DFT results

Q: What does HSE06 give for the (100) surface of CdZn4SSe4 [I-4m2] (4.0 Å film)?
A: The mean nearest-neighbor separation is 2.369 Å, the extent of the slab's atomic coordinates along the surface normal is 2.916 Å and the closest atom–atom distance is 2.249 Å.

Task: estimate the PBEsol result for KRb2SnPbCl8 [P-1].
Answer: formation energy referenced to the P-1 phases of KRb2Pb2Cl8 and KRb2Sn2Cl8 -31.69 meV per atom

Q: What does r2SCAN give for a neutral Ti monovacancy (V_Ti) in Ti6N [#162] (supercell size: 28 atoms)?
A: The average nearest-neighbor outward relaxation at the defect site is 0.099 Å and the largest atomic shift in the host crystal is 0.107 Å.

Q: What does HSE06 give for Al4Pd5Ta [#123]?
A: The density of electronic states g(E) within roughly 0.2 eV on either side of the Fermi level is 0.345 states/eV per atom.

Q: What does HSE06 give for InCuY4 [#11]?
A: The density of electronic states g(E) within roughly 0.4 eV on either side of the Fermi level is 0.634 states/eV per atom.

Q: What does HSEsol+SOC give for the (100) surface of BaAl2S4 [I422] (11.5 Å film)?
A: The E_vac − E_CBM is 2.5 eV.

Q: What does PBEsol give for the (001) surface of Rb2TcBr2I4 [C2/m] (12.6 Å film)?
A: The surface energy γ is 0.1 J/m2.

Q: What does r2SCAN+D4 give for BeCu2I4 [I-42m]?
A: The volume is 29 A^3/atom.

Q: What does PBEsol give for CuY3Mg3Si2(10-10) surface [#189] (t_film = 6.2 Å)?
A: The surface energy γ is 1.4 J/m2.

Q: What does r2SCAN give for In5P3As2(11-20) surface [#166] (t_film = 5.8 Å)?
A: The surface energy γ is 0.7 J/m2.

Task: estimate the PBEsol result for Pt3Fe2 [#43].
Answer: volume 14 A^3/atom

Q: What does vdW-DF-cx give for Co5V(010) surface [#65] (t_film = 10.5 Å) (remark: doubtful)?
A: The workfunction is 4.5 eV.